{"formula": "Li3PSe4", "sg": "Pmn21", "xc": "DFT (PBEsol)", "theoretical band gap [eV]": 1.8}
{"formula": "CuCo2Sn2", "sg": "Pmma", "xc": "PET-OMat-S (machine-learned potential)", "Voigt–Reuss–Hill shear modulus [GPa]": 57.41, "polycrystalline Young's modulus (Hill) [GPa]": 150.0, "Poisson's ratio νH in the Hill approximation": 0.306, "longitudinal sound velocity vl (polycrystalline) [km s⁻¹]": 4.800, "aggregate shear-wave velocity VS [km s⁻¹]": 2.536, "θD^el [K]": 337.9}
{"formula": "Pb3Cd3SSe5", "sg": "P3m1", "xc": "HSE06 hybrid DFT", "theoretical direct band gap [eV]": 1.950}
{"formula": "Cs2Na2HfS4", "sg": "C222", "xc": "HSE06 hybrid DFT", "theoretical direct band gap [eV]": 4.136, "hole effective mass mh* harmonically averaged over directions [m_e]": 1.874}